Task: estimate the PET-OMat-S (machine-learned potential) result for Sr2TeCl2 in P-3m1.
Answer: formation energy -2.29 eV/atom

Task: estimate the r2SCAN meta-GGA result for BaZnAuGa2 in Imm2.
Answer: density of states within about 0.2 eV of the Fermi level 0.432 states/eV per atom, Drude plasma energy (mean over directions) 4.906 eV and resistivity times mean free path, ρλ (mean over directions) 15.31 10⁻¹⁶ Ω m²

Q: What does PET-OMat-S (machine-learned potential) give for intermetallic V<sub>3</sub>Mo<sub>3</sub>Au<sub>2</sub> in R32 (fixed V<sub>3</sub>Mo<sub>3</sub>Ni<sub>2</sub> cell) (remark: without LO-TO splitting)?
A: The highest zone-center phonon frequency is 337 cm-1.

Task: estimate the HSE06 hybrid DFT result for HfPdAgCd in F-43m.
Answer: lowest optical phonon at the zone centre (negative if imaginary) 94.57 cm⁻¹

Q: What does PET-OMat-S (machine-learned potential) give for cesium silver gold selenide (CsAgAu<sub>2</sub>Se<sub>2</sub>) in C2/m?
A: The shear modulus (Hill average) is 4.26 GPa, the Young's modulus (Hill average) is 10.98 GPa, the Poisson's ratio (Hill average) is 0.290, the longitudinal speed of sound in a polycrystal is 1.517 km/s, the transverse speed of sound in a polycrystal is 0.825 km/s and the elastic Debye temperature is 83.69 K.

Q: What does PET-MAD-S 1.6 (machine-learned potential) give for barium strontium vanadium oxide (Ba<sub>2</sub>SrV<sub>2</sub>O<sub>8</sub>) in R-3m?
A: The volume is 15.4 Å³/atom.

Task: estimate the DFT (PBEsol) result for NaPtPS4 in I4/mcm (at 0.5 GPa).
Answer: lowest optical phonon at the zone centre (negative if imaginary) 55.53 cm⁻¹, mean electronic relative permittivity 5.805 and long-wavelength refractive index (mean over directions) 2.409

Q: What does r2SCAN meta-GGA give for Ga2NAs in R3m?
A: The volume is 16.8 Å³/atom.

Task: estimate the r2SCAN meta-GGA result for Pd4Se in P-421c (+1.2% uniaxial strain along [001]).
Answer: lowest optical phonon at the zone centre (negative if imaginary) 65.36 cm⁻¹

Task: estimate the PET-OMat-S (machine-learned potential) result for ScSbO3 in R3m.
Answer: elastic constant C44 21.76 GPa, Poisson's ratio (Hill average) 0.323, longitudinal speed of sound in a polycrystal 5.229 km/s, transverse speed of sound in a polycrystal 2.672 km/s and elastic Debye temperature 359.6 K

Task: estimate the r2SCAN meta-GGA result for intermetallic Ta<sub>2</sub>NbIr in Fm-3m.
Answer: volume 16.7 Å³/atom

Q: What does DFT-LDA give for SnCo3Ge2 in P6/mmm?
A: The volume is 13.9 Å³/atom.